| Crystal | Space group | Case | Theory | Remark | Result |
|---|---|---|---|---|---|
| Ba3Lu4O9 | R3, No. 146 | vacant oxygen site, 9b site (0.0, 0.54, 0.58), under growth conditions most favorable to the defect | r2SCAN with HSE06 band edges | further charges may be stable | defect formation energy of the +2 charge state for EF at the valence band edge -6.05 eV; defect formation energy of the +1 charge state for EF at the valence band edge -2.92 eV; defect formation energy of the 0 charge state for EF at the valence band edge 1.00 eV |
| Li6NBr3 | Ibca | interstitial Li, in the growth that favours it most | r2SCAN with HSE06 band edges | - | defect formation energy of the +1 charge state for EF at the valence band edge -2.17 eV; defect formation energy of the 0 charge state for EF at the valence band edge 1.23 eV |
| Ag2CdSiSe2S2 | C2, No. 5 | vacant silver site, growth conditions most conducive to defect formation | r2SCAN with HSE06 band edges | - | defect formation energy of the 0 charge state for EF at the valence band edge 0.78 eV; defect formation energy of the -1 charge state for EF at the valence band edge 0.93 eV |
| copper selenophosphate (Cu3PSe4) | I-42m, No. 121 | antimony on the selenium site, growth conditions most conducive to defect formation | r2SCAN with HSE06 band edges | further charges may be stable | defect formation energy of the +1 charge state for EF at the valence band edge 1.88 eV; defect formation energy of the 0 charge state for EF at the valence band edge 1.36 eV; defect formation energy of the -1 charge state for EF at the valence band edge 2.57 eV |